Simulation summary

Within PBEsol, MoWTaHf in Cmm2, no. 35 is found to have a volume of 17 Å³/atom.
Within LDA, Na2CsH3 in Immm, no. 71 is found to have a transverse speed of sound in a polycrystal of 2.134 km/s and an elastic Debye temperature of 268.9 K.
Nb3BeTa2 in R-3m, no. 166 was studied in PET-OMat-S (machine-learned potential) (remark: without LO-TO splitting), where its highest zone-center phonon equals 594 cm-1.
Within PET-MAD-S 1.6 (machine-learned potential), ScLuSe2 in R3m, no. 160 (remark: without LO-TO splitting) is found to have a highest zone-center phonon of 239 cm-1.
Within r2SCAN, Ga7N3SbAs3 in R3 is found to have a hole mass (harmonic mean over directions) of 0.880 m_e and an energy of mixing from Ga7N3As4 and Ga7N3Sb4 in the R3 structure of 16.20 meV/atom.
Al2AsSb in P3m1 was studied in PBEsol, where its lattice constant a equals 4.176 Å, its lattice constant c equals 6.889 Å, its density equals 4.000 g/cm³, its mean distance to the nearest neighbour equals 2.520 Å, its shortest distance from Sb to its first shell of neighbours equals 2.613 Å and its longest distance from Sb to its first shell of neighbours equals 2.668 Å.
Within PBEsol, YEu4Ba in P4/mmm, no. 123 (using the BaEu4Ca cell parameters) (remark: doubtful) is found to have a density of states within about 0.2 eV of the Fermi level of 1.749 states/eV per atom.
Within HSE06, ZnNaSeH in R-3m, no. 166 ((11-20) in-plane biaxial strain of +1.5%) is found to have a calculated smallest direct gap of 3.271 eV.
AgY2P2O in C2/m, no. 12 was studied in HSE03, where its calculated smallest direct gap equals 0.309 eV.
Within PET-MAD-S 1.6 (machine-learned potential), PdTa4 in I4/mmm, no. 139 (remark: without LO-TO splitting) is found to have a highest zone-center phonon of 172 cm-1.
PbSiGe6 in I-4 (+1% biaxial strain in the (001) plane) was studied in r2SCAN+SOC, where its volume equals 25 Å³/atom.
BeZnSe2 in I-42d, no. 122 (sheared by +4.5% between the [110] and [001] axes) was studied in DD-r2SCANH, where its calculated smallest direct gap equals 3.923 eV.